Computed values

CdSnAsP (Cc)
functional: the study of doping limits (r2SCAN+rVV10, against HSE06's band edges)
n-type doping limit (E$_{CBM}$ − E$_F$): -0.52 eV
p-type doping limit relative to the valence band maximum: 0.02 eV
lower of the n-type and p-type doping limits: -0.52 eV

Hg$_2$CdTe$_2$S (Cmc2$_1$)
functional: the study of doping limits (r2SCAN+rVV10, against HSE06's band edges)
n-type doping limit (E$_{CBM}$ − E$_F$): -0.51 eV
p-type doping limit relative to the valence band maximum: -0.07 eV
lower of the n-type and p-type doping limits: -0.51 eV

BaCu$_2$Te$_2$ (Pnma)
functional: the study of doping limits (r2SCAN+rVV10, against HSE06's band edges)
n-type doping limit (E$_{CBM}$ − E$_F$): 1.05 eV
p-type doping limit relative to the valence band maximum: -0.66 eV

Hg$_2$CdSe$_2$S (Cmc2$_1$)
functional: the study of doping limits (r2SCAN+rVV10, against HSE06's band edges)
n-type doping limit (E$_{CBM}$ − E$_F$): -0.77 eV
p-type doping limit relative to the valence band maximum: 0.03 eV
higher of the two doping limits, each measured into the gap from its band edge: 0.03 eV

BaIn$_4$Te$_7$ (Pmn2$_1$)
functional: the study of doping limits (r2SCAN+rVV10, against HSE06's band edges)
n-type doping limit (E$_{CBM}$ − E$_F$): 0.445 eV

ordered Ga$_{0.5}$Al$_{0.5}$Sb$_{0.5}$As$_{0.5}$ (R3m)
functional: the study of doping limits (r2SCAN+rVV10, against HSE06's band edges)
n-type doping limit (E$_{CBM}$ − E$_F$): -1.04 eV
p-type doping limit relative to the valence band maximum: -0.71 eV

alpha-PbO2-type GeO$_2$ (Pbcn)
functional: the study of doping limits (r2SCAN, against HSE06's band edges)
n-type doping limit (E$_{CBM}$ − E$_F$): -1.25 eV
p-type doping limit relative to the valence band maximum: 0.89 eV

MgGeP2 (I-42d)
functional: the study of doping limits (r2SCAN, against HSE06's band edges)
n-type doping limit (E$_{CBM}$ − E$_F$): 0.18 eV
p-type doping limit relative to the valence band maximum: 0.39 eV

BeB$_2$C$_2$ (Pmmn)
functional: the study of doping limits (r2SCAN+rVV10, against HSE06's band edges)
n-type doping limit (E$_{CBM}$ − E$_F$): -1.52 eV
p-type doping limit relative to the valence band maximum: 0.44 eV

AgZnGaTe$_3$ (Cm)
functional: the study of doping limits (r2SCAN+rVV10, against HSE06's band edges)
n-type doping limit (E$_{CBM}$ − E$_F$): 0.44 eV
p-type doping limit relative to the valence band maximum: -0.18 eV
lower of the n-type and p-type doping limits: -0.18 eV

Ba$_2$Sc$_2$O$_5$ (Pbam)
functional: the study of doping limits (r2SCAN, against HSE06's band edges)
n-type doping limit (E$_{CBM}$ − E$_F$): 0.40 eV
p-type doping limit relative to the valence band maximum: 0.57 eV

SmZnPO (R$\bar{3}$m)
functional: the study of doping limits (r2SCAN, against HSE06's band edges)
n-type doping limit (E$_{CBM}$ − E$_F$): 0.51 eV
p-type doping limit relative to the valence band maximum: -0.66 eV
lower of the n-type and p-type doping limits: -0.66 eV

AgCuHgSnSe$_4$ (I$\bar{4}$)
functional: the study of doping limits (r2SCAN+rVV10, against HSE06's band edges)
n-type doping limit (E$_{CBM}$ − E$_F$): -0.18 eV
p-type doping limit relative to the valence band maximum: 0.14 eV

trigonal Mg$_3$As$_2$
functional: the study of doping limits (r2SCAN, against HSE06's band edges)
n-type doping limit (E$_{CBM}$ − E$_F$): 0.07 eV
p-type doping limit relative to the valence band maximum: -0.51 eV
higher of the two doping limits, each measured into the gap from its band edge: 0.07 eV

SmInO$_3$ (Pnma)
functional: the study of doping limits (r2SCAN, against HSE06's band edges)
n-type doping limit (E$_{CBM}$ − E$_F$): 0.34 eV
p-type doping limit relative to the valence band maximum: 0.72 eV

α-PbO2-type SnO$_2$
functional: the study of doping limits (r2SCAN, against HSE06's band edges)
n-type doping limit (E$_{CBM}$ − E$_F$): -2.45 eV
p-type doping limit relative to the valence band maximum: 0.98 eV

Ag2InGaTe4 (I-4)
functional: the study of doping limits (r2SCAN, against HSE06's band edges)
n-type doping limit (E$_{CBM}$ − E$_F$): 0.14 eV
p-type doping limit relative to the valence band maximum: -0.15 eV

In$_2$GaP$_3$ (I$\bar{4}$m2)
functional: the study of doping limits (r2SCAN+rVV10, against HSE06's band edges)
n-type doping limit (E$_{CBM}$ − E$_F$): -0.46 eV
p-type doping limit relative to the valence band maximum: -0.57 eV

Cu$_2$ZnGeTe$_2$Se$_2$ (C2)
functional: the study of doping limits (r2SCAN+rVV10, against HSE06's band edges)
n-type doping limit (E$_{CBM}$ − E$_F$): 0.48 eV
p-type doping limit relative to the valence band maximum: -0.13 eV

NaGe$_2$N$_3$ (Cmc2$_1$)
functional: the study of doping limits (r2SCAN+rVV10, against HSE06's band edges)
n-type doping limit (E$_{CBM}$ − E$_F$): -0.28 eV
p-type doping limit relative to the valence band maximum: 0.93 eV
lower of the n-type and p-type doping limits: -0.28 eV

ScIn$_3$Se$_6$ (R3)
functional: the study of doping limits (r2SCAN, against HSE06's band edges)
n-type doping limit (E$_{CBM}$ − E$_F$): -0.46 eV
p-type doping limit relative to the valence band maximum: 0.49 eV

Mg$_2$Ga$_2$S$_5$ (P$\bar{3}$m1)
functional: the study of doping limits (r2SCAN+rVV10, against HSE06's band edges)
n-type doping limit (E$_{CBM}$ − E$_F$): 0.48 eV
p-type doping limit relative to the valence band maximum: 0.57 eV

CuPt-ordered Ga$_{0.5}$Al$_{0.5}$As
functional: the study of doping limits (r2SCAN, against HSE06's band edges)
n-type doping limit (E$_{CBM}$ − E$_F$): -0.34 eV
p-type doping limit relative to the valence band maximum: -0.52 eV

K$_2$Cu$_2$SnTe$_4$ (Fmm2)
functional: the study of doping limits (r2SCAN+rVV10, against HSE06's band edges)
n-type doping limit (E$_{CBM}$ − E$_F$): 0.09 eV
p-type doping limit relative to the valence band maximum: 0.26 eV